- Rb3Na2CuP2 [P63/mmc]: r²SCAN+rVV10 electron band mass 0.28 m0
- Na3B6O10Br [Pnma]: r2SCAN electron band mass 0.54 m0